Computed values

When W₄VTi in C2/m is calculated with r2SCAN, the DOS(EF) is 0.82 per eV per atom.
When AuPd₂La₃ in R3̄c is calculated with r2SCAN, the DOS(EF) is 0.88 per eV per atom.
We ran r2SCAN on CdPd₂Zr in Fm3̄m and found that its DOS(EF) is 0.61 per eV per atom.
We ran r2SCAN on InSc₄ in I4/mmm and found that its DOS(EF) is 0.56 per eV per atom.